According to hybrid DFT (HSE06), NaSe(11-20) (P6_3/mmc, No. 194) (7.0 Å thick film) has an E_vac − E_VBM of 4.8 eV.

According to r2SCAN+D3(BJ), the (010) surface of Sc6ZnAl5 (Cmmm) (7.1 Å film) has a work function of 4.1 eV.

According to PET-OMat-S (machine-learned potential), Ca3Al2Si2(100) (Immm, No. 71) (10.2 Å thick film) has a γ_surf of 1.1 J/m².

According to PET-OMat-S (machine-learned potential), VGa3(100) (I4/mmm, No. 139) (5.5 Å thick film) has a γ_surf of 1.3 J/m².